First-principles data

* 3C-SiC, P(Si)–V(C) center, 3C polytype, charge 0, spin 1/2, about Cs symmetry, nucleus: C with 4 Si at 1.87 to 1.88 Å, 1.87 Å from the atom with the most spin: HSE06 A_iso(¹³C) 38.1 MHz, axial component b of the carbon-13 hyperfine tensor (A∥ = a + 2b) 3.45 MHz, Voronoi atomic spin population ρ 0.042 electrons, s-projected spin magnetization within the atom's PAW sphere 0.006 electrons, atomic p spin population ρp (PAW sphere) 0.016 electrons
* C (Fd-3m), Li(C), charge -1, spin 1, about Cs symmetry, nucleus: C with 3 C at 1.47 to 1.50 Å and 1 Li at 1.71 Å, 2.84 Å from the atom with the most spin: r2SCAN on HSE06 geometries (remark: in a test radical the isotropic part was over 25% off the all-electron value) A_iso(¹³C) 30.9 MHz, axial component b of the carbon-13 hyperfine tensor (A∥ = a + 2b) 14.9 MHz